Computed values

Ni₂InGaO₅ (No. 2) was studied in r2SCAN+U, where its V/N equals 10.9 A^3/atom.
NaCu₂VO₄ (No. 121) was studied in r2SCAN+U+rVV10, where its bulk modulus B0 equals 94 GPa.
LaCo₄Al (No. 65) was studied in r²SCAN, where its density equals 7.18 g/cm^3, its signed distance to the hull of all other phases (positive above) equals 71 meV/atom, its E_coh per atom equals 4.52 eV/atom and its electronic DOS g(EF) equals 0.52 per eV per atom.
When TiO2 (tetragonal) is measured, the bulk modulus is 215 GPa (single crystal, adiabatic, ultrasonic). titania (TiO₂) (No. 134) was studied in r²SCAN, where its bulk modulus B0 equals 70 GPa.
Within r²SCAN, Hf₅GaAs₃ (No. 193) is found to have a shear modulus μ of 80.4 GPa and a Young's modulus of 203 GPa.
Within r2SCAN+U+rVV10, CuSi₂O₅ (No. 10) (remark: the magnetic order is undecided) is found to have a largest site-resolved magnetic moment of 0.75 Bohr magnetons, a spontaneous magnetization of 0.13 T and a FM stabilisation energy against the most favourable competing order of 0.0 meV per magnetic atom.
Within r²SCAN, HfRu₅Cu₂ (No. 1) is found to have a V/N of 13.9 A^3/atom.
Within r²SCAN, Sr₂AgF₇ (No. 14) is found to have a V/N of 14.4 A^3/atom.
Measurements on SiO2 (C2/c) find a density of 2270 kg/m³ (α tridymite) and a cohesive energy of 1853.9 kJ/mol (coesite, 298 K, enthalpy of atomisation from thermochemical data). Within r²SCAN, coesite (SiO2) (C2/c) is found to have a density of 2.90 g/cm^3, a signed distance to the hull of all other phases (positive above) of 14 meV/atom and an E_coh per atom of 6.46 eV/atom.
Cu₂CrO₅ (No. 88) was studied in HSE06, where its computed bandgap energy equals 2.87 eV.
Within r²SCAN, AlV₈N₉ (No. 166) is found to have a density of 6.12 g/cm^3, a signed distance to the hull of all other phases (positive above) of 39 meV/atom, an E_coh per atom of 6.02 eV/atom and an electronic DOS g(EF) of 0.08 per eV per atom.
Within r²SCAN, Mn₃Zn (No. 63) is found to have a shear modulus μ of 46 GPa and a Young's modulus of 116 GPa.